| formula | space group | method | partial DOS of Ir 5d states at EF per eV and Ir atom | partial DOS of Au 5d states at EF per eV and Au atom | partial DOS of Sn 5s states at EF per eV and Sn atom | partial DOS of Sn 5p states at EF per eV and Sn atom |
|---|---|---|---|---|---|---|
| Au2IrSn4 | #12 | DFT (r2SCAN) | 0.44 | 0.091 | 0.066 | 0.37 |